Calculated properties

We ran LAK on r²SCAN geometries on an O atom (bonded to 1 In, 1 Ga and 1 Zn; 3.48 Å from the defect) at an O vacancy holding one H (charge -1; as H on metal; the missing O was bonded to 2 In and 1 Zn; nearest metals Zn at 1.4 Å, Ga at 1.5 Å, In at 2.4 Å, Zn at 2.9 Å and Zn at 3.5 Å) in amorphous InGaZnO4 (cooled at 3 K/ps) (remark: such values missed their lab check; a learned potential made the glass; metals trap two of the electrons, and in HSE06 such forms are almost never as stable as charge +1) and found that its ¹⁷O NMR quadrupolar coupling parameter C_Q is 4.71 MHz.